Computed values

GGA-PBEsol gives Sn2GeSi11 (Cm) a lattice constant a of 6.862 Å, a lattice constant b of 3.952 Å and a lattice constant c of 22.84 Å.

r²SCAN+D3(BJ) gives NbW3S7Se (P3m1, no. 156) a lattice constant a of 3.224 Å and a lattice constant c of 24.72 Å.

r²SCAN gives S substituting for Se (site 1 of 8) in a sheet of Hf3Ti2Se8Te2 (1 in 16) a lattice constant a of 3.725 Å, a lattice constant b of 16.26 Å, a height between the outermost atoms of 3.444 Å, a mean distance from the doped site to its 3 nearest neighbours of 2.427 Å and a change in area per atom of -0.414 %.

r²SCAN predicts that Rb4K2Fe2O5 (Cm, no. 8) has a lattice constant a of 6.979 Å, a lattice constant b of 11.56 Å and a lattice constant c of 6.897 Å.

r²SCAN gives a sulfur dopant on a selenium site (4-fold site) in CaCr2Se4 (P2/m, no. 10) (1/16 substitution) a lattice constant a of 6.370 Å, a lattice constant b of 3.772 Å, a lattice constant c of 6.929 Å, a mean distance from the doped site to its 4 nearest neighbours of 2.532 Å and a change in volume per atom of -0.727 %.

r²SCAN gives Co substituting for Rh in Hf2Ti3Rh (R-3m) (1 in 4) a lattice constant a of 5.544 Å, a lattice constant c of 12.02 Å, a mean distance from the doped site to its 6 nearest neighbours of 2.471 Å and a change in volume per atom of -1.023 %.

r²SCAN gives an iron dopant on a copper site in delafossite cuprous aluminate (R-3m, no. 166) (14.3% Fe substitution) a lattice constant a of 2.844 Å, a lattice constant c of 17.02 Å and a change in volume per atom of 0.356 %.

GGA-PBEsol predicts that CsAsH2 (Cm, no. 8) has a lattice constant a of 7.906 Å, a lattice constant b of 5.939 Å and a lattice constant c of 4.293 Å.

r²SCAN gives an indium dopant on a tin site in SnTe3 (P4/mmm, no. 123) (1/8 substitution) a lattice constant a of 4.495 Å, a lattice constant c of 6.407 Å, a mean distance from the doped site to its 6 nearest neighbours of 3.188 Å and a change in volume per atom of -0.221 %.

r²SCAN gives Pb substituting for Na in NaTlO2 (P63/mmc) (1 in 8) a lattice constant a of 3.386 Å, a lattice constant c of 11.38 Å, a mean distance from the doped site to its 6 nearest neighbours of 2.524 Å and a change in volume per atom of 3.262 %.

GGA-PBEsol gives Pt substituting for Ir in IrNi2 (I4/mmm) (11.1% Pt) a lattice constant a of 2.618 Å, a lattice constant c of 10.28 Å, a mean distance from the doped site to its 12 nearest neighbours of 2.588 Å and a change in volume per atom of 0.234 %.

r²SCAN gives Ge substituting for Ga (site 1 of 3) in MnGa (R-3m) (1 in 13) a lattice constant a of 12.64 Å, a lattice constant c of 7.935 Å, a mean distance from the doped site to its 12 nearest neighbours of 2.614 Å and a change in volume per atom of -1.056 %.

r²SCAN predicts that an aluminum dopant on a zinc site (site 1 of 4) in MgZnSe2 (Cm, no. 8) (1/8 substitution) has a lattice constant a of 27.70 Å, a lattice constant b of 4.172 Å, a lattice constant c of 7.096 Å, a mean distance from the doped site to its 4 nearest neighbours of 2.453 Å and a change in volume per atom of 0.979 %.

r²SCAN predicts that SnZnGe2O6 (R3, no. 146) has a lattice constant a of 5.235 Å and a lattice constant c of 13.27 Å.

r²SCAN+D3(BJ) gives Ga8Te3Se4S (Pm, no. 6) a lattice constant a of 6.646 Å, a lattice constant b of 3.862 Å and a lattice constant c of 16.54 Å.

r²SCAN gives an indium dopant on a zinc site (next to 4 S) in Mg2Zn2S3Se (R3m, no. 160) (1/8 substitution) a lattice constant a of 4.003 Å, a lattice constant c of 38.86 Å, a mean distance from the doped site to its 4 nearest neighbours of 2.600 Å and a change in volume per atom of 2.698 %.

r²SCAN gives a sulfur dopant on a nitrogen site (next to 6 Ti) in Ti2V2AlN3 (P6_3/mmc, no. 194) (5.56% S substitution) a lattice constant a of 2.964 Å, a lattice constant c of 22.94 Å, a mean distance from the doped site to its 6 nearest neighbours of 2.330 Å and a change in volume per atom of 2.401 %.

GGA-PBEsol gives a gadolinium dopant on a niobium site in cubic BaNbO3 (1/7 substitution) a lattice constant a of 4.117 Å, a mean distance from the doped site to its 6 nearest neighbours of 2.214 Å and a change in volume per atom of 3.293 %.

r²SCAN predicts that TaNb3V2C3 (P3m1, no. 156) has a lattice constant a of 3.058 Å and a lattice constant c of 14.45 Å.

r²SCAN gives an iron dopant on a cobalt site (next to 4 Co, 4 Ru and 4 Ta) in Ta2Ru3Co3 (P-4m2, no. 115) (1/12 substitution) a lattice constant a of 3.773 Å, a lattice constant c of 7.602 Å, a mean distance from the doped site to its 12 nearest neighbours of 2.678 Å and a change in volume per atom of 2.716 %.

r²SCAN gives a molybdenum dopant on a ruthenium site in RuCuAl (F-43m, no. 216) (6.25% Mo substitution) a lattice constant a of 5.638 Å, a mean distance from the doped site to its 4 nearest neighbours of 2.418 Å and a change in volume per atom of 0.522 %.

r²SCAN gives Hg2Zn2Se3Te (R3m, no. 160) a lattice constant a of 4.237 Å and a lattice constant c of 42.22 Å.

HSE predicts that Cd3ZnS3Te (P3m1) has a lattice constant a of 4.190 Å and a lattice constant c of 13.83 Å.

GGA-PBEsol predicts that CoPtNi3 (I4mm) has a lattice constant a of 2.577 Å, a lattice constant c of 17.30 Å, a density of 12.44 g/cm³, a mean distance to the nearest neighbour of 2.469 Å and a shortest distance between two atoms of 2.433 Å.